{"compound": "α-aluminum(III) oxide", "space_group": "R-3c", "system": "substitutional P impurity at the Al site, charge state -3, total spin 1/2, approximate point group C1", "method": "DD-PBE0 on HSE06 geometries", "remark": "this charge is never the stable one", "summed spin population Σρ(Al) [electrons]": 0.06, "summed spin population Σρ(O) [electrons]": 0.35, "summed spin population Σρ(P) [electrons]": 0.58}
{"compound": "AlN (aluminium nitride)", "system": "substitutional C impurity at the Al site, net charge +2, electron spin 1/2, roughly Cs local symmetry", "method": "r²SCAN on HSE06 geometries", "summed spin population Σρ(Al) [electrons]": 0.01, "summed spin population Σρ(C) [electrons]": 0.00, "summed spin population Σρ(N) [electrons]": 0.99}